Compound & Space group & Theory & m$_{e}$* [m₀] \\
\hline
K2PbSSe & P21/m & MVS & 0.52 \\